Q: What does DFT (PBEsol) give for Na_i in wurtzite GaN (q = +1)?
A: The minimum principal value of the onsite force-constant tensor Φ_ii of the sodium atom is 11.6 eV/Å², the intermediate principal on-site spring constant k_mid of sodium is 17.1 eV/Å² and the on-site force constant of Na along the stiffest direction is 17.1 eV/Å².

Q: What does HSE06//r2SCAN+rVV10 give for a lone Ru atom adsorbed on H-covered Si(100)-2×1 (two H per dimer, one on each Si atom) (remark: the same calculation in r2SCAN+rVV10 missed its lab check on barriers; the adatom is metastable, as it's lower once it enters or rearranges the surface; it may sink or react before it hops; it lies within the top layers, so is no ordinary adatom; functionals disagree on its spin)?
A: The activation energy for adatom hopping along the easiest direction is 0.964 eV and the hopping diffusion barrier along the second easiest direction is 1.354 eV.

Task: estimate the r2SCAN meta-GGA result for α-Ga2O3 (R-3c) containing 2.6×10²¹ cm⁻³ substitutional Nb on Ga sites (6.25% site fraction) (regularly spaced neutral dopants, constrained to the pristine r2SCAN cell) (remark: the same calculation in HSE06 missed its lab check; dopant states pin the Fermi level, so the carrier count is an estimate).
Answer: spin-orbit correction to the optical effective mass m*_opt in a rigid-band model of the pristine host at equal electron density 0.0 %

Task: estimate the HSE06 ΔSCF on r2SCAN+rVV10 geometries result for a C atom (in C6H18N3Ti; bonded to 3 H and N; one of 6 alike) of the adsorbed product of the step O-H* + Ti(NMe2)4 → O-Ti(NMe2)3* + HNMe2 on hydroxylated β-Ga2O3(010), with 5.8 terminal OH and 5.8 bridging OH per nm² (coverage 0.73 per nm²) (remark: not checked against measurements; the product may have lower forms).
Answer: C 1s BE shift, ref. C bonded to 3 H and N in gaseous Ti(NMe2)4, averaged over 8 such atoms -0.29 eV

Q: What does transition-state theory with Eckart tunneling on PBE0-D3(BJ)//ωB97X-D3(BJ) give for the gas-phase protolysis SiBr4 + (CH3)2NNH2 → SiBr3NHN(CH3)2 + HBr (remark: the same calculation in ωB97M-V missed its lab check on rates; part of the path wasn't followed, so the barrier may be higher)?
A: The log10 of the high-pressure-limit rate constant (cm³ molecule⁻¹ s⁻¹) at 100 °C is -21.9, the log10 of the high-pressure-limit rate constant (cm³ molecule⁻¹ s⁻¹) at 200 °C is -20.5, the log10 of the high-pressure-limit rate constant (cm³ molecule⁻¹ s⁻¹) at 300 °C is -19.6 and the log10 of the high-pressure-limit rate constant (cm³ molecule⁻¹ s⁻¹) at 400 °C is -19.0.

Q: What does r2SCAN+rVV10//rev-vdW-DF2 give for the reaction TiCl(a) → Ti(a) + Cl(a) on Ti5Si3(0001) with a mixed Si/Ti termination (remark: this method puts whole depositions too far uphill; run without spin, with rev-vdW-DF2's change with spin added; the program warned about an electronic state)?
A: The surface reaction energy ΔE, each adsorbate in its own cell is -0.39 eV.

Q: What does rev-vdW-DF2 give for the band of the bend of CH bonded to three C (mixed with the motion of the slab's own bonds; 8 modes per cell) at the reacting site after the step C-H* + Hf(NMe2)4 → C-Hf(NMe2)3* + HNMe2 on diamond(111), with one H on each top C atom (0.9 nm² cell) (remark: not checked against measurements; the product may have lower forms)?
A: The I_IR per cell (E ⊥ surface) is 1.6 km/mol.

Q: What does HSE06 on r2SCAN geometries give for an O atom (bonded to 2 Ga and 1 Zn; 3.09 Å from the defect) at an O vacancy (charge +2; the missing O was bonded to 3 In; nearest metals In at 2.2 Å, In at 2.4 Å, In at 2.7 Å, Ga at 2.8 Å and Zn at 3.3 Å) in non-crystalline In–Ga–Zn oxide with [In]:[Ga]:[Zn] = 2:3:1 (remark: such values missed their lab check; a learned potential made the glass)?
A: The ¹⁷O QCC (C_Q) is 6.24 MHz.

Task: estimate the collision-limit rate theory on ωB97M-V//ωB97X-D3(BJ) result for the gas-phase protolysis InCl3 + CH3CH(CH3)OH → In(CH3CH(CH3)O)Cl2 + HCl (remark: this method missed its lab check on rates; no saddle was found, and the real rate may be far lower).
Answer: log10 k_∞ at 100 °C (upper limit, k_∞ in cm³ molecule⁻¹ s⁻¹) -21.1, log10 k_∞ at 200 °C (upper limit, k_∞ in cm³ molecule⁻¹ s⁻¹) -18.9, log10 k_∞ at 300 °C (upper limit, k_∞ in cm³ molecule⁻¹ s⁻¹) -17.5 and log10 k_∞ at 400 °C (upper limit, k_∞ in cm³ molecule⁻¹ s⁻¹) -16.5

Q: What does LAK on r2SCAN geometries give for a Zn atom (bonded to 4 O; 2.31 Å from the defect) at interstitial H (charge +1; as a hydroxyl; nearest metals Ga at 2.3 Å, Zn at 2.3 Å, Ga at 2.4 Å, Ga at 2.5 Å and In at 2.8 Å) in non-crystalline In–Ga–Zn oxide with [In]:[Ga]:[Zn] = 1:4:1 (remark: such values missed their lab check; a learned potential made the glass)?
A: The electric quadrupole interaction constant C_Q(⁶⁷Zn) is 29.9 MHz.

Q: What does r2SCAN meta-GGA give for brittle cleavage along a (10-10) sheet of Al solutes occupying Ta lattice sites in TaN in P-6m2, #187 (WC-type structure, 2.95 Al per nm² or 1 per 4 primitive cells of the plane, neutral cell, cut between atomic planes 1.70 Å apart, with N outermost on one side and Ta on the other, with Al on the relaxed surface after cleaving) (remark: r2SCAN probably overstates the clean faces' magnetism; the clean faces are a reconstruction, which may need heat to form)?
A: The E_vac − E_F (of the face with Al, on the side cut with Ta outermost) is 3.92 eV.

Task: estimate the r2SCAN meta-GGA result for a single interstitial Ti atom in a-Si3N4 (charge state +2, averaged over the lowest-energy site in each cell) (remark: this method missed its lab check; a learned potential made the glass; the guest binds to a flaw of the glass in some cells; charge or spin leaves the guest in some cells).
Answer: nearest-neighbor distance of Ti 1.93 Å

Task: estimate the harmonic transition-state theory on RPBE//rev-vdW-DF2 result for H loss from SiH3CH3* to give SiH2CH3* and H* on the Si-terminated (110) facet of Mo3Si already carrying 8.9 Si adatoms per nm² (surface cell area 1.35 nm²) (remark: the barrier may be too low, as DFT didn't follow the whole path).
Answer: log10 of the reverse rate constant in s⁻¹ at 300 °C, per site at unit coverages -0.1 and log10 of the reactive sticking coefficient at 300 °C -9.7

Task: estimate the RPBE on r2SCAN+rVV10 geometries result for a shorted capacitor of polar (Pca21) Hf0.5Zr0.5O2 (001) between O-ended RuO2(100) electrodes (8 cation planes thick, ordered alloy, rutile RuO2 strained to fit the film, abrupt single-domain model, polarization counted from cubic fluorite, with 1/2 O removed and 1/2 N added for each outermost cation at its top interface) (remark: not checked against measurements; an electrode reconstructed; sensitive to spin).
Answer: average electron barrier of the two contacts, poled up minus poled down 0.40 eV

Task: estimate the PBEsol on r2SCAN+rVV10 geometries result for a periodically repeated stack of (001)-oriented TiO2 and ZrO2 layers on a common anatase lattice (2/1 periodicity in cation planes, stress-free C2/c structure, ideal anatase frame with a ≤ b) (remark: not checked against measurements).
Answer: average Born effective charge of O along the a axis -2.93 e, mean O BEC along b -2.93 e and average dynamical effective charge of oxygen in the c direction -2.69 e

Q: What does TASK give for C interstitial close to the Si(001)/Si4O5N2 interface (0.7 Å into the Si from interface 2, bonded to 1 H + 3 Si at charge +2, bonded to 3 Si at charge -2) (remark: one site in one model; one charge is only metastable; the defect moves or rebonds away from this site; the same calculation in HSE06 missed its lab check)?
A: The thermodynamic transition level ε(+2/+1) relative to the Si valence band maximum is -0.05 eV and the thermodynamic transition level ε(+1/0) relative to the Si valence band maximum is -0.40 eV.

Task: estimate the BEEF-vdW on rescaled rev-vdW-DF2 geometries result for outward B diffusion at W(100) (B coverage 1.2 nm⁻², lowest-energy subsurface site (depth ≤ 2.15 Å) → lowest-energy adsorption site) (remark: not checked against measurements; a host atom moved far off its site; the saddle leads to a state with a displaced host atom).
Answer: overall classical barrier height (ZPE excluded) 0.78 eV

Task: estimate the ωB97M-V/SMD//B3LYP-D4 result for HF2⁻-mediated Si–N bond breaking in the Si(NH2)3-NH2 cluster model of silicon nitride in water (1 extra explicit H2O, etchant concentration 1 mol/L, stepwise via adduct) (remark: this method missed its lab check; with so few waters the barrier may be far off; ωB97M-V's Si-N barriers are far below those from measured etch rates).
Answer: gas-phase electronic term ΔE‡_gas of the Gibbs energy of activation at 25 °C 17.7 kJ/mol, solvation part of ΔG_act (continuum model, T = 25 °C) -29.6 kJ/mol, ΔZPVE term in ΔG‡ (25 °C) 18.2 kJ/mol, thermal contribution to the activation enthalpy (excluding zero-point energy) at 25 °C -1.7 kJ/mol and −TΔS contribution to ΔG‡ at 25 °C 51.8 kJ/mol

Task: estimate the HSE06 on r2SCAN geometries result for an O atom (bonded to 1 In and 3 Zn; 3.95 Å from the defect) at an O vacancy holding two H (charge 0; as two H on metals; the missing O was bonded to 3 In and 1 Zn; nearest metals In at 2.0 Å, Zn at 2.3 Å, In at 2.5 Å, In at 2.5 Å and Zn at 2.6 Å) in amorphous In-Ga-Zn oxide (In:Ga:Zn = 2:1:3) (remark: such values missed their lab check; a learned potential made the glass).
Answer: ¹⁷O QCC (C_Q) -3.01 MHz

Q: What does rev-vdW-DF2//r2SCAN+rVV10 give for the etch reaction CaO(s) + 2 HCl(g) + pyridine(g) → CaCl2(py)(g) + H2O(g) (py = pyridine) of CaO(s) in Fm-3m (remark: only r2SCAN+rVV10 has a lab check's verdict)?
A: The total reaction energy per atom removed is -0.31 eV.

Q: What does PW6B95-D3(BJ)//ωB97X-D3(BJ) give for the reaction BBr3(g) + SiHCl3(g) → BBr2SiCl3(g) + HBr(g) (remark: not checked against measurements)?
A: The activation enthalpy at 298 K relative to the separated reactants on the singlet surface is 148.6 kJ/mol.

Q: What does r2SCAN+rVV10 give for the etch step (*NH)2(*O)SiF + HF(g) → (*NH)2SiF2 + *OH (HF breaking the Si-O back bond, with a neighbouring group of the surface as the proton's relay) on non-crystalline Si2N2O with functional groups at areal densities of 1.7 nm⁻² (NH2), 3.4 nm⁻² (OH) and 3.4 nm⁻² (NH) (Si–F = 1.59 Å, Si–O = 1.64 Å and Si–N = 1.69/1.71 Å at the reacting Si before scission of its 1.64 Å bond, 1.18 nm² supercell) (remark: its edge-sharing tetrahedra may be unusually reactive; one patch of a glass that a learned potential made; one site of one small amorphous model; the surface is metastable, as it has a lower form)?
A: The d(Si–F) of the new bond in the product is 1.59 Å, the d(N–H) of the new bond in the product is 1.02 Å and the d(O–H) of the new bond in the product is 0.97 Å.

Task: estimate the PBE0-D3(BJ)/SMD//B3LYP-D4 result for the aqueous cleavage of the Si-Si bond of SiF2-Si on an edge of a ten-atom cage cut from silicon and capped with H, as on a (100) face (a cluster model of silicon) by acid hydrolysis with H3O⁺ (associative pathway, 3 additional explicit waters, etchant concentration 1 mol/L) (remark: this method missed its lab check; rough, as its top isn't a saddle; probably too high, as the hydronium must stay beside the bond).
Answer: ΔG‡ at 25 °C (maximum rise in G from the reactants or any prior minimum) 136.7 kJ/mol and log10 of the per-bond transition state theory rate in s⁻¹ at 25 °C in 1 M etchant -11.1

Q: What does RPBE//r2SCAN+rVV10 give for the reaction Zr* + 4 F* + 3 SiI4(g) → Zr vacancy + ZrFI3(g) + 3 SiFI3(g) at a top Zr atom (originally bonded to 6 F) on beta-ZrF4 (-111) (1.80 nm² surface cell) (remark: r2SCAN+rVV10 missed its lab check on which materials etch)?
A: The total reaction energy per atom removed is 0.14 eV.

Task: estimate the DD-PBE0 on HSE06 geometries result for Hg_Si in beta-Si3N4 (charge 0, spin 1, about Cs symmetry, nucleus: Si with 4 N at 1.71 to 1.73 Å, 1.73 Å from the atom with the most spin).
Answer: local spin population from Voronoi analysis 0.007 electrons

Task: estimate the HSE06 hybrid DFT result for Ni on Ta's site in ferroelectric LiTaO3 in R3c.
Answer: d_min(Ni–O), q = +3 1.75 Å, Ni off-site displacement, q = +3 0.54 Å, d_min(Ni–O), q = +2 1.78 Å, Ni off-site displacement, q = +2 0.46 Å, d_min(Ni–O), q = +1 1.81 Å and Ni off-site displacement, q = +1 0.33 Å

Q: What does detailed balance with unit sticking on RPBE//rev-vdW-DF2 give for AlH2(dmap) adsorbed on Al-terminated Ni2Al3(10-11) (dmap: 1-dimethylamino-2-propoxide) (remark: the same calculation in rev-vdW-DF2 missed its lab check on binding energies)?
A: The base-10 logarithm of the desorption rate constant in s⁻¹ at 200 °C is 5.1, the base-10 logarithm of the desorption rate constant in s⁻¹ at 300 °C is 7.5 and the base-10 logarithm of the desorption rate constant in s⁻¹ at 400 °C is 9.1.

Q: What does binary-encounter-Bethe (BEB) theory on G0W0 levels//ωB97X-D3(BJ) give for gaseous MgCl(SH) (name: chloro(sulfanyl)magnesium) (remark: not checked against measurements)?
A: The total EI cross section (10 eV) is 0.0105 Å², the total EI cross section (12 eV) is 0.597 Å², the total EI cross section (15 eV) is 2.47 Å², the total EI cross section (20 eV) is 5.26 Å², the total EI cross section (30 eV) is 8.52 Å² and the total EI cross section (50 eV) is 10.5 Å².

Q: What does r2SCAN+rVV10//rev-vdW-DF2 give for the reaction Ir(CH2CH)(C2H4)(acac)* → Ir(C2H4)(acac)* + CH2CH* on Ir(100) (acac: acetylacetonate) (remark: the same calculation in rev-vdW-DF2 missed its lab check)?
A: The energy barrier for the surface reaction from the adsorbed initial state is 0.87 eV.

Q: What does r2SCAN meta-GGA give for an O atom (bonded to 3 Ga; 3.58 Å from the defect) at interstitial H (charge -1; as a hydroxyl; nearest metals Ga at 2.3 Å, In at 2.4 Å, In at 2.5 Å, In at 2.7 Å and In at 2.8 Å) in non-crystalline In-Ga oxide of metal composition In:Ga = 2:1 (remark: not checked against measurements; a learned potential made the glass; it may ionize in a larger cell; metals trap two of the electrons, and in HSE06 such forms are almost never as stable as charge +1; without the cell's charged background, about 0.2 eV higher per unit of positive charge; with the core hole its sign may differ)?
A: The O 1s XPS binding energy shift (initial-state approximation) referenced to the mean of all O sites in the defect-free film is 0.67 eV and the ΔE_B(O 1s, initial state) with respect to the same site in the defect-free cell is 0.00 eV.

Q: What does r2SCAN meta-GGA give for Hf0.5Zr0.5O2:Sr (Pca2₁, 3.12% cation-site substitution, 1.56% of O sites vacant for charge balance) (-2% biaxially strained (001) film, disorder represented by a single Zr16Hf15SrO63 SQS, concerted polarization flip along the tetragonal pathway) (remark: not checked against measurements)?
A: The transition-state energy for polarization switching, relative to the initial polar state is 57.6 meV per formula unit, the total energy change on polarization reversal with the dopant configuration frozen is 34.6 meV per formula unit and the half the switched polarization along c is 52.6 μC/cm2.

Task: estimate the RPBE//r2SCAN+rVV10 result for the etch step (*CH2)(*O)2SiF + H(g) → (*CH2)(*O)SiF• + *OH (H• breaking the Si-O back bond, from the O side; CH2 in place of one of the site's O neighbours) on low-cristobalite SiO2(101) carrying 4.9 single silanol (≡Si–OH) sites per nm² (1.63 nm² surface cell) (remark: not checked against measurements).
Answer: reaction energy from separated reactants to product 1.11 eV